Simulation summary

A surface Co atom (bonded to 9 Co, and to Al of the adsorbate; level with the adsorbate-free surface's top heavy atom; one of 3 alike) beside reacted AlMe3 (split into CH3Al (on Co) and 2 × CH3 (on Co)) on bare Co(0001) slab (areal coverage of 1.19 per square nanometer) was studied in PBEsol ΔSCF on r²SCAN+rVV10 geometries (remark: its lab check passed, but had no case like this; other products may be lower; about the mean of a spin-split line), where its core-level Co 2p3/2 binding-energy shift (relative to the substrate's own line) equals -0.16 eV.
Within r²SCAN+rVV10 on rescaled rev-vdW-DF2 geometries, Ni/Si-terminated NiSi(111) with O in a subsurface interstitial position (axes b < a < c, 1.3 O atoms/nm², most stable site up to 2.15 Å deep) (remark: the same calculation in rev-vdW-DF2 missed its lab check on pure metals; a host atom moved far off its site; metastable, as a structure with a displaced host atom lies over 1 eV lower) is found to have an absorption energy (O taken from gaseous H2O minus H2, negative if exothermic) of 2.06 eV and an energy relative to O on the surface of 3.52 eV.
The reaction SiMe2(nOct)(NMe2) → SiMe2(nOct)* + NMe2* (SiMe2(nOct)(NMe2) = (dimethylamino)dimethyl(octyl)silane) on amorphous Al2O3 with 7.2 OH per nm² (2.22 nm² cell) was studied in optB88-vdW//r²SCAN+rVV10 (remark: r2SCAN+rVV10 missed its lab check on barriers; a lower path may exist; crowded by its periodic images; one patch of a glass that a learned potential made; the slab has a lower form), where its activation barrier (from the adsorbed state) equals 2.03 eV.
Interstitial W in wurtzite GaN (P63mc) (net spin 0 μB at charge +4 and 1 μB at charge +3, in a metastable form at charge +3) was studied in HSE (remark: such values missed their lab check), where its relaxation energy (charge +4, from the geometry of charge +3) equals 0.90 eV, its Huang Rhys factor (charge +4, from the geometry of charge +3) equals 32, its effective phonon energy (charge +4, along the +4/+3 configuration coordinate) equals 25 meV, its relaxation energy (charge +3, from the geometry of charge +4) equals 0.93 eV, its Huang Rhys factor (charge +3, from the geometry of charge +4) equals 33 and its effective phonon energy (charge +3, along the +4/+3 configuration coordinate) equals 25 meV.
One CO molecule in Si₄O₅N₂ (amorphous) (bottleneck of one cell, ring = 7 Si + 3 N + 4 O, d(bottleneck center–nearest atom) = 2.12 Å in the unperturbed host, guest–host d_min = 2.42 Å for C···O) was studied in rev-vdW-DF2 on r²SCAN+rVV10 geometries (remark: not checked against measurements; a learned potential made the glass; for the intact gas, which may also react with the glass), where its barrier to permeation (highest point of the easiest path through the glass, relative to the free gas) equals 2.06 eV and its barrier to diffusion (highest point of the easiest path through the glass, relative to the lowest site) equals 2.11 eV.
Within transition-state theory on rev-vdW-DF2//r²SCAN+rVV10, the reaction [C5H9O2]* + Mo(CO)6 → [C5H9O2]Mo(CO)5* + CO at a full inhibitor layer of pivalic acid (bound by tBuCOOH + NH2* → C5H9O2* + NH3; 3.4 per nm²), less one molecule per cell, on a-Si₃N₄ with an areal density of 4.3 per nm² for NH₂ and 4.3 per nm² for NH (supercell area 1.16 nm², p_gas = 10 Pa) (remark: not checked against measurements; its edge-sharing tetrahedra may be unusually reactive; one patch of a glass that a learned potential made; the slab has a lower form; with estimated vibrations) is found to have a log10 of the net rate per site in s⁻¹, ignoring competing reactions (150 °C) of -12.2, a log10 of the net rate per site in s⁻¹, ignoring competing reactions (250 °C) of -9.9 and a log10 of the net rate per site in s⁻¹, ignoring competing reactions (350 °C) of -8.2.
Within r²SCAN, an In atom (neighbours O at 2.03, 2.07, 2.11, 2.32 and 2.49 Å; nearest metal Zn at 3.14 Å; 4.53 Å from the defect) at an O vacancy (charge +1; the missing O was bonded to 1 In and 2 Zn; nearest metals Zn at 1.7 Å, In at 1.9 Å, Zn at 2.3 Å, In at 3.3 Å and Zn at 3.3 Å) in a-InGaZnO₄ model prepared by cooling at 270 K/ps (remark: not checked against measurements; a learned potential made the glass; it may ionize in a larger cell; this method's Ga and In couplings were 30 to 70% too small in two measured radicals; the isotropic part lacks core polarization; this form is never the stable one in HSE06) is found to have an isotropic ¹¹⁵In hyperfine coupling of 68.3 MHz, a principal ¹¹⁵In hyperfine value (smallest in size) of 67.4 MHz, a principal ¹¹⁵In hyperfine value (middle in size) of 67.9 MHz and a principal ¹¹⁵In hyperfine value (largest in size) of 69.5 MHz.
Within RPBE//r²SCAN+rVV10, the reaction SiCl4(g) → SiCl3* + Cl* (dissociative adsorption) at two neighbouring atoms of a step's edge (bare Si and bare Si) on otherwise H-covered Si(001)-2×1 with unrebonded SB steps (4.73 nm² cell) (remark: r2SCAN+rVV10 missed its lab check on barriers; a spin crossing wasn't calculated) is found to have an activation barrier (from the adsorbed state) of 1.14 eV, a transition-state energy (relative to the separated reactants) of 1.39 eV, a reverse barrier of 2.37 eV and an overall barrier (largest rise from any state to a later one) of 1.39 eV.